Simulation summary

AlB₄N₅ in I4̄m2 was studied in GFN1-xTB (tight binding) (remark: doubtful), where its electron effective mass equals 2.21 m0.
KNa4CuO2Se in P4/mmm was studied in vdW-DF3-opt1, where its electron effective mass equals 0.58 m0.
Within mBEEF, Rb₅KSOTe in P4mm is found to have an electron effective mass of 0.56 m0.
Sc3BiSeTe5 in Cm was studied in rVV10 (remark: doubtful), where its electron effective mass equals 0.67 m0.